Cd2Zn3S2Se3 (Imm2), (100) surface, 6.0 Å film by BEEF-vdW -> electron affinity χ 4.24 eV